At the r2SCAN+U level, NiPtIrO<sub>6</sub> (P-31c, no. 163) shows a rms displacement at 298 K (Ni, c) of 0.076 Å, a rms displacement at 298 K (Ni, perpendicular to c) of 0.067 Å, a rms displacement at 298 K (Pt, c) of 0.061 Å, a rms displacement at 298 K (Pt, perpendicular to c) of 0.051 Å, a rms displacement at 298 K (Ir, c) of 0.061 Å and a rms displacement at 298 K (Ir, perpendicular to c) of 0.051 Å.